[DFT-r2SCAN] SnNa4O3 [Cc, No. 9], -0.8% biaxial strain in the (100) plane: electron band mass = 1.38 m0